When silver replacing gallium (Ag<sub>Ga</sub>) in ZnInGaO<sub>4</sub> (space group R3m) (ordered cell, neutral defect) is calculated with r²SCAN, the on-site force constant of Ag along the softest direction is 12.9 eV/Å², the Ag self-force constant in the principal direction of intermediate stiffness is 12.9 eV/Å² and the largest eigenvalue of the on-site force-constant matrix of Ag is 30.5 eV/Å².